Computed values

crystal & symmetry & functional & Re(ε) at 633 nm & ε_2 at 633 nm \\
\hline
hexagonal Hf3CoCu2Al3 & P-62m, hexagonal & DFT (r2SCAN) & -0.34 & 22 \\